{"formula": "gaseous SbBr2", "case": "name: antimony dibromide", "xc": "ωB97X-D3(BJ)", "Sb(center)–Br(ligand) distance [angstrom]": 2.469, "θ(Br–Sb–Br) [degrees]": 98}